DFT results

Within r²SCAN, an O atom (bonded to 1 In and 2 Ga; 1.59 Å from the defect) at interstitial H (charge +1; as a hydroxyl; nearest metals Zn at 2.3 Å, In at 2.4 Å, Ga at 2.6 Å, In at 2.6 Å and Ga at 2.8 Å) in amorphous In-Ga-Zn oxide (In:Ga:Zn = 1:2:1) (remark: such values missed their lab check; a learned potential made the glass) is found to have a ¹⁷O quadrupolar coupling constant C_Q of 3.80 MHz and an asymmetry parameter η of the electric field gradient tensor of 0.61.
An O atom (bonded to 3 Ga at 1.87 to 1.93 Å) in amorphous indium gallium zinc oxide with an atomic ratio of In:Ga:Zn = 1:4:1 (quenched structure 5, no defects) was studied in r²SCAN (remark: such values missed their lab check; a learned potential made the glass), where its ¹⁷O quadrupolar coupling constant C_Q equals 6.02 MHz and its asymmetry parameter η of the electric field gradient tensor equals 0.49.
Within HSE06 on r2SCAN geometries, an O atom (bonded to 4 In; 3.75 Å from the defect) at an O vacancy (charge +2; the missing O was bonded to 3 In; nearest metals In at 2.0 Å, In at 2.0 Å, In at 2.2 Å, In at 3.4 Å and In at 3.4 Å) in amorphous ternary oxide containing indium and zinc in a mole ratio of 2 to 1 (remark: such values missed their lab check; a learned potential made the glass; the sign means little, as η is near 1) is found to have a ¹⁷O quadrupolar coupling constant C_Q of 2.54 MHz.
An O atom (bonded to 1 In and 3 Zn; 3.44 Å from the defect) at an O vacancy (charge +2; the missing O was bonded to 3 In and 1 Zn; nearest metals In at 2.2 Å, Zn at 2.4 Å, In at 2.4 Å, In at 2.5 Å and Zn at 2.8 Å) in amorphous indium gallium zinc oxide with an atomic ratio of In:Ga:Zn = 2:1:3 was studied in r²SCAN (remark: such values missed their lab check; a learned potential made the glass), where its ¹⁷O quadrupolar coupling constant C_Q equals 2.15 MHz and its asymmetry parameter η of the electric field gradient tensor equals 0.79.
An O atom (neighbours Zn at 2.07 Å (which has 4 O), In at 2.10 Å (5 O), In at 2.27 Å (4 O), In at 2.29 Å (6 O); 1.7 Å from the defect) at an O vacancy (charge +2; the missing O was bonded to 2 In and 2 Zn; nearest metals In at 2.0 Å, In at 2.2 Å, Zn at 2.6 Å, Zn at 2.9 Å and Zn at 3.1 Å) in amorphous indium gallium zinc oxide with an atomic ratio of In:Ga:Zn = 3:1:1 was studied in LAK on r2SCAN geometries (remark: such values missed their lab check; a learned potential made the glass; includes a lasting rearrangement of the glass), where its ¹⁷O quadrupolar coupling constant C_Q equals 1.40 MHz and its asymmetry parameter η of the electric field gradient tensor equals 0.83.
An O atom (bonded to 2 In and 1 Ga; 2.98 Å from the defect) at an O vacancy holding one H (charge +1; as H on metal; the missing O was bonded to 1 In and 2 Ga; nearest metals Ga at 1.9 Å, Ga at 2.5 Å, In at 2.6 Å, In at 2.9 Å and Ga at 3.6 Å) in amorphous ternary oxide containing indium and gallium in a mole ratio of 2 to 1 was studied in HSE06 on r2SCAN geometries (remark: such values missed their lab check; a learned potential made the glass), where its ¹⁷O quadrupolar coupling constant C_Q equals 4.33 MHz.
An O atom (bonded to 1 Ga and 3 Zn; 3.50 Å from the defect) at an O vacancy holding two H (charge +2; as one H on metal and a hydroxyl; the missing O was bonded to 1 Ga and 3 Zn; nearest metals Ga at 1.7 Å, Zn at 2.3 Å, Zn at 2.8 Å, Zn at 3.0 Å and Zn at 3.4 Å) in amorphous ternary oxide containing gallium and zinc in a mole ratio of 1 to 2 was studied in HSE06 on r2SCAN geometries (remark: such values missed their lab check; a learned potential made the glass), where its ¹⁷O quadrupolar coupling constant C_Q equals -1.78 MHz.
Within r²SCAN, an O atom (bonded to 1 Ga and 2 Zn; 1.90 Å from the defect) at interstitial H (charge -1; as a hydroxyl; nearest metals Ga at 2.5 Å, Zn at 2.6 Å, Zn at 2.6 Å, Zn at 2.9 Å and Ga at 2.9 Å) in amorphous indium gallium zinc oxide with an atomic ratio of In:Ga:Zn = 1:1:4 (remark: such values missed their lab check; a learned potential made the glass; it may ionize in a larger cell; metals trap two of the electrons, and in HSE06 such forms are almost never as stable as charge +1) is found to have a ¹⁷O quadrupolar coupling constant C_Q of 3.15 MHz and an asymmetry parameter η of the electric field gradient tensor of 0.85.